Simulation summary

1. monoclinic ZrO2, pair made of Si at the Zr position and an O-site vacancy, charge -1, spin 1/2, on the O site with 3 Zr at a mean 2.09 Å, about C1 symmetry, nucleus: Zr with 6 O at 2.03 to 2.20 Å, 3.45 Å from the atom with the most spin: PBEsol on HSE06 geometries ⁹¹Zr nuclear quadrupole coupling constant (NQCC) -66.4 MHz, integrated spin magnetization in the atom's Voronoi volume 0.041 electrons